Q: What does SevenNet-l3i5 (machine-learned potential) give for L12 Ag<sub>3</sub>Au (using the Ag<sub>3</sub>In cell parameters)?
A: The aggregate compressional wave velocity V<sub>P</sub> is 2.901 km/s, the isotropic aggregate V<sub>S</sub> is 1.132 km/s and the θ<sub>D</sub>^el is 142.9 K.

Task: estimate the HSE06+D3(BJ)-ATM result for Sc<sub>3</sub>Ga<sub>2</sub>N<sub>5</sub> (I4/mmm, #139) (using the Sc<sub>3</sub>In<sub>2</sub>N<sub>5</sub> cell parameters).
Answer: theoretical minimum direct energy gap 1.510 eV

Task: estimate the DFT-PBEsol result for TlAlSSe (R3m, #160) (remark: without LO-TO splitting).
Answer: highest phonon wavenumber at q = 0 (without LO–TO splitting) 362 cm^-1

Task: estimate the DFT (LDA) result for Cs<sub>3</sub>BrI<sub>2</sub> (P4/mmm, #123) ((001)-plane biaxial strain: +1%).
Answer: softest optical mode frequency at q = 0 (negative if unstable) 30.26 cm^-1

Q: What does DFT-PBE give for PrNi<sub>2</sub>Si<sub>3</sub> (P6/mmm, #191)?
A: The total magnetic moment per atom is 0.0 μ_B/atom.

Q: What does DFT-PBEsol give for CrN (chromium nitride) (I4/mmm, #139) (biaxially strained by -4.5% in the (001) plane, cell otherwise fixed) (remark: doubtful)?
A: The strain energy is 91.13 meV/atom.

Q: What does SevenNet-0 (machine-learned potential) give for PbSnO2Se (I4mm)?
A: The atomic volume is 18 Å^3/atom.

Task: estimate the DFT-PBE result for AuCuSnBi (P3m1, #156) ((11-20)-plane biaxial strain: -2%) (remark: without LO-TO splitting).
Answer: highest phonon wavenumber at q = 0 (without LO–TO splitting) 201 cm^-1

Task: estimate the PET-OMAD-S (machine-learned potential) result for BaSrO<sub>2</sub> (P4/mmm, #123) (P = 3 GPa).
Answer: atomic volume 18 Å^3/atom

Q: What does DFT (LDA) give for violarite (FeNi2S4) (Fd-3m) (+0.75% biaxial strain in the (111) plane)?
A: The density of electronic states g(E) within roughly 0.4 eV on either side of the Fermi level is 0.551 states/eV per atom.

Task: estimate the DFT-PBEsol result for Co3NiSi4 (R3) (-1% biaxial strain in the (0001) plane).
Answer: lattice strain perpendicular to the (0001) planes 0.799 %

Task: estimate the RPBE result for InTlBi2 (P3m1) (at 1.5 GPa).
Answer: density of electronic states g(E) within roughly 0.2 eV on either side of the Fermi level 0.069 states/eV per atom

Q: What does DFT-PBE give for TiSiC<sub>2</sub> (P3m1, #156)?
A: The a-axis lattice constant is 3.200 Å, the c is 10.65 Å, the mass per unit volume is 3.513 g/cc and the average distance from each atom to its closest neighbor is 1.947 Å.

Q: What does DFT (LDA) give for InGaAlP<sub>3</sub> (Imm2, #44) (biaxially strained by +3% in the (001) plane, cell otherwise fixed)?
A: The hole conductivity effective mass (directional harmonic mean) is 0.171 m_0.

Task: estimate the DFT-PBE result for CuBiSe2 (R3m).
Answer: density of electronic states g(E) within roughly 0.2 eV on either side of the Fermi level 0.356 states/eV per atom and mean carrier speed at the Fermi energy 3.316 10⁵ m/s

Q: What does DFT-HSE06 give for Pd2 S2 Se1 Te1 (Pc) (+1.2% [001] uniaxial strain)?
A: The theoretical minimum direct energy gap is 1.727 eV.